Calculated properties

| formula | symmetry | system | theory | result |
|---|---|---|---|---|
| Zn₂SSe | P4̄m2 | uniaxially strained by -1.2% along [001] | PBEsol+U | calculated band gap 1.67 eV |
| AgPb₄O₄Cl | - | 2D sheet, under an in-plane biaxial strain of -0.5% | HSE06 hybrid DFT | electron affinity 2.51 eV |
| elpasolite Rb₂NaYF₆ | Fm3̄m | - | PET-MAD-S 1.6+D3(BJ) (machine-learned potential) | bulk modulus 42 GPa |
| half-Heusler ScNiSb | - | - | MACE-MPA-0 (machine-learned potential) | longitudinal speed of sound in a polycrystal 5.631 km/s; transverse speed of sound in a polycrystal 3.183 km/s; elastic Debye temperature 394.9 K |